compound  symmetry  theory  reflectivity at 450 nm [%]  reflectivity at 550 nm [%]  reflectivity at 633 nm [%]  reflectivity at 650 nm [%]
Ag5CuSe4  Immm  DFT (r2SCAN)  31  27  22  21
BaCaZn2Ga2  P-3m1  DFT (r2SCAN)  47  55  55  55
La2Co  C2/m  DFT (r2SCAN)  58  58  57  56
AlCuSm  #189  DFT (r2SCAN)  52  54  54  53
Ge<sub>4</sub>La<sub>3</sub>Pd<sub>4</sub>  #71  DFT (r2SCAN)  38  37  42  44
AgCu<sub>4</sub>Ho  #216  DFT (r2SCAN)  53  62  57  55
Sc4Sn2CN  P-3m1  DFT (r2SCAN)  46  51  56  55
CoFeRh<sub>2</sub>  #119  DFT (r2SCAN)  66  66  65  64